{"compound": "dissociation of adsorbed H2 into 2 adsorbed H on Al/Sc-terminated Al3Sc(111) precovered with I at 6.0 atoms/nm²", "system": "1.16 nm² cell", "method": "r2SCAN+rVV10//rev-vdW-DF2", "remark": "not checked against measurements", "reaction energy (each species adsorbed separately) [eV]": -0.72}
{"compound": "α-cristobalite SiO2(101) with 4.9 single silanols per nm²", "system": "reaction O-GaEt2* + H → O-GaEt(CH2CH2)* + H2 (hydrogen abstraction by a radical; following O-H* + GaEt3 → O-GaEt2* + C2H6; the grafted Ga is bonded to one O and one OH of the surface), 1.63 nm² cell", "method": "rev-vdW-DF2//r2SCAN+rVV10", "remark": "not checked against measurements", "reaction energy (from the separated reactants to the separated products) [eV]": -0.43, "reaction energy (from the separated reactants to the adsorbed products, before desorption) [eV]": -0.45, "desorption energy of the gaseous product [eV]": 0.03}
{"compound": "the reaction HfCpN* + H* → HfN* + CpH* on Hf/N-terminated HfN(100)", "method": "rev-vdW-DF2", "remark": "this method puts whole depositions too far uphill", "reaction energy (each species adsorbed separately) [eV]": 1.13}
{"compound": "hydrogenated amorphous silicon carbide (SiC:H) with 42% H (modelled as Si40C44H60)", "system": "reaction Si-C + CH3OH → Si-OCH3 + H-C of one molecule with one Si-C bond, at one 1.88 Å bond picked for a low transition state, with the attacked Si bonded to 4 C, and the leaving C to 4 Si at angles of 85°, 119° and 137° to the bond", "method": "r2SCAN+rVV10", "remark": "this method missed its lab check on reaction energies; the glass is a bond-switching model; other bonds change too; the attacked bond doesn't fully break", "reaction energy (from the free gas and the empty glass, negative if favourable) [eV]": 0.93}
{"compound": "the reaction CHC(O)CO* → CHCO* + CO* on Ir(100)", "method": "RPBE//rev-vdW-DF2", "remark": "not checked against measurements", "reaction energy (each species adsorbed separately) [eV]": -1.63}
{"compound": "Al(CH3)F* → Al(CH3)* + F* on Rh(100)", "method": "RPBE//rev-vdW-DF2", "remark": "this method puts whole depositions too far uphill", "reaction energy (each species adsorbed separately) [eV]": 0.55}
{"compound": "Ti(CH2)* → Ti* + CH2* step on silicon/titanium-terminated Ti5Si3(0001)", "method": "RPBE//rev-vdW-DF2", "remark": "this method puts whole depositions too far uphill; the program warned about an electronic state", "reaction energy (each species adsorbed separately) [eV]": -0.20}
{"compound": "hydroxylated monoclinic ZrO2(-111), with 2.3 terminal OH, 2.3 bridging OH and 2.3 H2O per nm²", "system": "reaction O-H* + Si2Cl6 → O-Si(SiCl3)Cl2* + HCl (first ligand exchange; SiCl3 = trichlorosilyl), 1.33 nm² cell", "method": "r2SCAN+rVV10", "remark": "not checked against measurements; other bonds change too", "reaction energy (from the separated reactants to the separated products) [eV]": -0.76, "reaction energy (from the separated reactants to the adsorbed products, before desorption) [eV]": -1.33, "desorption energy of the gaseous product [eV]": 0.57}
{"compound": "dissociation of adsorbed Si3H8 into adsorbed SiH3SiHSiH3 and adsorbed H on the Si-terminated (011) surface of PtSi (b < a < c setting) precovered with 6.3 Cl per nm²", "system": "1.58 nm² cell", "method": "RPBE//rev-vdW-DF2", "remark": "not checked against measurements; the surface itself rearranges", "reaction energy (each species adsorbed separately) [eV]": 1.21}
{"compound": "amorphous phase of As2Se3", "system": "reaction Se-Se + HCl → Se-Cl + H-Se of one molecule with one Se-Se bond, lowest found in a search over such bonds", "method": "r2SCAN on r2SCAN+rVV10 geometries", "remark": "the same calculation in r2SCAN+rVV10 missed its lab check on reaction energies; a learned potential made the glass; includes a settling of the glass itself", "reaction energy (from the free gas and the empty glass, negative if favourable) [eV]": 0.52}
{"compound": "Ta(110) with 4.9 Cl per nm² on its terrace", "system": "etch step *TaOCl + *Cl → TaOCl2(g) (the Ta is an adatom, and takes Cl from the terrace), 1.23 nm² cell", "method": "RPBE//r2SCAN+rVV10", "remark": "not checked against measurements", "reaction energy (to the adsorbed products, before desorption) [eV]": 0.49}
{"compound": "reaction Zr(CH3O)(MeCp)(CH3)* → Zr(CH3O)(MeCp)* + CH3* on Al-terminated D023-ZrAl3(110)", "method": "optB88-vdW//rev-vdW-DF2", "remark": "this method puts whole depositions too far uphill", "reaction energy (each species adsorbed separately) [eV]": -0.29}
{"compound": "the reaction AlH(CH3)* → AlH* + CH3* on Al/Ru-terminated RuAl(110)", "method": "rev-vdW-DF2", "remark": "this method puts whole depositions too far uphill", "reaction energy (each species adsorbed separately) [eV]": 0.65}
{"compound": "reaction Al(iPr-amd)(C2H5)2* → Al(iPr-amd)(C2H5)* + C2H5* on Al/Cu-terminated η2-CuAl(001) (axes b < c < a)", "system": "iPr-amd: N,N'-diisopropylacetamidinate", "method": "optB88-vdW//rev-vdW-DF2", "remark": "this method puts whole depositions too far uphill", "reaction energy (each species adsorbed separately) [eV]": -1.18}
{"compound": "*SiH3CH3 decomposition to *CH3 + *SiH3 over the Si-terminated (10-12) facet of NbSi2 already covered by 16.3 F adatoms per nm²", "system": "1.53 nm² cell", "method": "r2SCAN+rVV10//rev-vdW-DF2", "remark": "not checked against measurements; the surface itself rearranges; it may split as it lands; the layer rearranges into a higher form than its reference, and a lower one may exist; the layer has a lower arrangement that the search missed; may include a further rebuilding of the surface", "reaction energy (each species adsorbed separately) [eV]": 0.62}
{"compound": "iodine-passivated Ge(100)-2×1 surface with one iodine atom on each dimer atom", "system": "etch step F2(g) → F (on a further I) + F (on a further I), with none of the surface's bonds parted, and I-I formed (the first reaction of F2 near the Ge-Ge dimer bond of (*Ge)2(*GeI)GeI), 1.28 nm² cell", "method": "r2SCAN+rVV10", "remark": "not checked against measurements", "reaction energy (from the separated reactants to the product) [eV]": -1.86}